Compound	Symmetry	System	Functional	Remark	Rb-site bond length averaged over the 12 nearest neighbours [Å]
RbCuF6	No. 148	on the lattice of CsCuF6	HSE06 hybrid DFT	doubtful: two programs disagree under PBEsol	3.228